Formula; Space group; System; Theory; r2SCAN E_ads(H2O, molecular) [eV]
LuIn2; Cmmm; (010) surface; r2SCAN; -0.97
Pt3Bi2Se2; C2/m; (010) surface; r2SCAN; -0.25
Ti1 W2 (01-11); P-3m1, trigonal; -; r2SCAN; -0.84
Nd3 Pd5 Sn5 (313); C2/m, monoclinic; -; r2SCAN; -0.98
Bi1 Ga1 Sn2 (001); I-42d, tetragonal; -; r2SCAN; -0.41
C4 Hf8 N3 (010); C2/m, monoclinic; -; r2SCAN; -0.73
Ga5 W2 (201); P4/mbm, tetragonal; -; r2SCAN; -0.76
As1 Te4 Y5 (10-110); R-3m, rhombohedral; -; r2SCAN; -0.87